Simulation summary

CsHgFCl2(010) surface in P21/m, film thickness 11.2 Å | sX-LDA | computed bandgap energy: 3.8 eV
rubidium chloride RbCl2 in I4/mmm, selenium replacing chlorine (Se_Cl) (6-fold site), substituted fraction x = 1/20 | r²SCAN (remark: doubtful: the cell's symmetry or starting geometry may have kept it from a lower structure) | computed E_LUMO − E_HOMO: 0.000 eV
hafnium tantalum molybdenum silicide Hf2TaMoSi2 in Pmn21, (100) slab, film thickness 3.5 Å | r²SCAN | density of electronic states g(E) within roughly 0.2 eV on either side of the Fermi level: 0.858 states/eV per atom
K5AuP2 in R-3m | GGA-PBEsol (remark: doubtful) | mh* (harmonic average over directions): 2.197 m_0
Mg3La2YZn6In3 in F222 | r²SCAN | average distance d_avg from Y to the 16 nearest atoms: 3.446 Å
plutonium germanide PuGe3 in Pm-3m, (111) slab, film thickness 4.8 Å | PBEsol+D3(BJ) (remark: not the ground state) | work function Φ: 3.5 eV
AgAuSn in F-43m, (110) surface, 13.6 Å film | r²SCAN | density of electronic states g(E) within roughly 0.2 eV on either side of the Fermi level: 0.433 states/eV per atom
Rb-Hg compound Rb5Hg19 in I4/m | r²SCAN | formation energy per atom: -0.2 eV atom⁻¹
Ti-Cu-Al compound Ti2CuAl3 in P3m1, neutral titanium vacancy (V_Ti) (next to 6 Al and 6 Ti), supercell size: 24 atoms, reference: pure elements | GGA-PBEsol | defect formation energy: 2.3 eV
TiSiNbGe3 in C2, (100) surface, 8.6 Å film | rev-vdW-DF2 (remark: doubtful: it includes the strain energy of another functional's geometry) | surface energy: 1.6 J/m²
MgSc4Ag2Zn in R-3m, In substituting for Mg, 1 in 4 | MS-PBEl | density of electronic states g(E) within roughly 0.4 eV on either side of the Fermi level: 0.848 states/eV per atom
Pt-Ag compound Pt4Ag5 in I4/mmm | HSE | density of electronic states g(E) within roughly 0.4 eV on either side of the Fermi level: 0.400 states/eV per atom
calcium antimonide CaSb in P63/mmc, (10-10) slab, film thickness 16.4 Å | PBEsol+D3(BJ) (remark: doubtful: it includes the strain energy of another functional's geometry) | surface energy: 0.8 J/m²
Hf4SiN2 in Cmcm | rev-vdW-DF2 | density of electronic states g(E) within roughly 0.4 eV on either side of the Fermi level: 0.359 states/eV per atom
Cu3PS4 in Pmn21, manganese replacing copper (Mn_Cu) (site 1 of 2), substituted fraction x = 1/12 | r2SCAN+rVV10 | energy of substitution: 0.0 eV
Sr3LaTaAl3O12 in Amm2 | GGA-PBEsol | density of electronic states g(E) within roughly 0.4 eV on either side of the Fermi level: 0.436 states/eV per atom
ordered Cd0.5Zn0.5S(110) surface in Pmn21, film thickness 6.8 Å | r²SCAN | valence band maximum below the vacuum level: 6.2 eV
SrPd4Si in Pmma, neutral Si vacancy, 24-atom cell | r²SCAN | mean outward NN displacement Δr around the defect: 0.042 Å | largest host-atom relaxation distance: 0.308 Å
Sc4As3Se in Pm-3m, phosphorus replacing selenium (P_Se), substituted fraction x = 1/4 | r²SCAN | lattice constant a: 5.467 Å | average nearest-neighbor distance at the 6-coordinate dopant site: 2.648 Å | relative change in mean atomic volume: -0.355 %
ordered Cd0.5Hg0.25Zn0.25Se in Amm2 | HSE | computed widest band gap in the vicinity of the Fermi level: 1.061 eV | computed E_LUMO − E_HOMO: 1.061 eV
AgInSe2 in R-3m, P substituting for In, 1 in 7 | GGA-PBEsol (remark: doubtful: this method may have relaxed the cell to another structure than the given one) | density of electronic states g(E) within roughly 0.4 eV on either side of the Fermi level: 0.281 states/eV per atom
ordered MgBr0.5I1.5 in Pm | rVV10 | computed bandgap energy: 3.2 eV
LiTaCoGa in F-43m, Hf substituting for Ta, 1 in 8 | MACE-MPA-0 (machine-learned potential) | energy of substitution: -0.5 eV
Y2PTe(11-20) surface in P63/mmc, film thickness 10.1 Å | r2SCAN+SOC | work function Φ: 3.2 eV